Formula	System	Functional	Minimum adsorbate–surface Ni–Al distance [angstrom]	Minimum adsorbate–surface O–Al distance [angstrom]	Maximum C-C bond length within the adsorbate [angstrom]	Carbon–oxygen bond length in the adsorbate [angstrom]	Nickel–nitrogen bond length in the adsorbate [angstrom]	d_max(C-N) within the adsorbate [angstrom]
Ni(dmap) adsorbed on Al-terminated Ni2Al3(10-11)	dmap: 1-dimethylamino-2-propoxide	rev-vdW-DF2	2.36	1.92	1.53	1.44	2.04	1.49